{"compound": "Sr2Li2AsP", "space_group": "No. 26", "method": "GGA-PBEsol", "atomic volume [Å³ per atom]": 22}